Simulation summary

With v2-sregTM, we obtain for Sc6SiGeC2 (#225) (under biaxial strain of +1.6% in the (001) plane, other dimensions fixed) a DOS within ~0.2 eV of EF of 0.490 states/eV per atom.